First-principles data

* MnPd15Se31I [P1, No. 1]: r2SCAN+rVV10 bulk modulus 39 GPa